First-principles data

When a beta-BeO(100) slab (11.5 Å film) is calculated with WC (remark: doubtful: it includes the strain energy of another functional's geometry), the surface energy γ is 1.39 J m-2.